r²SCAN ΔSCF on r²SCAN+rVV10 geometries run on bare TiN(100) surface, surface Ti atom (bonded to 5 N, and to Br of the adsorbate; level with the adsorbate-free surface's top heavy atom) beside adsorbed atomic Br, coverage 0.86 per nm² (remark: its lab check passed, but had no case like this) finished: core-level Ti 2p3/2 binding-energy shift (relative to the substrate's own line) = 0.44 eV, initial-state part of the Ti 2p3/2 shift (relative to the substrate's own line) = 0.54 eV, final-state (screening) part of the Ti 2p3/2 shift (relative to the substrate's own line) = -0.10 eV
PBEsol ΔSCF on r²SCAN+rVV10 geometries run on clean C54 TiSi2(001) surface, surface Ti atom (bonded to 8 Si, and to Cl of the adsorbate; 0.1 Å above the adsorbate-free surface's top heavy atom) beside reacted SiH3Cl (split into SiH3 (on Si and Ti) and Cl (on Ti)), coverage 0.64 per nm² (remark: its lab check passed, but had no case like this; the thin slab distorts; the surface is metastable, as it has a lower form; other products may be lower) finished: core-level Ti 2p3/2 binding-energy shift (relative to the substrate's own line) = 0.78 eV